rev-vdW-DF2 run on Ru(acac)2(CO)2 adsorbed on Al-terminated RuAl(100) precovered with 4.3 C2H5 per nm², 1.61 nm² cell, acac: acetylacetonate finished: shortest adsorbate-to-substrate O–Al bond distance = 1.85 Å, shortest adsorbate-to-substrate C–Al bond distance = 2.42 Å, r_max(C–C), adsorbate-internal bonds = 1.50 Å, longest C-O bond length in the adsorbate = 1.41 Å, longest Ru-C bond length in the adsorbate = 2.44 Å, length of the Ru–O bond in the adsorbed state = 2.16 Å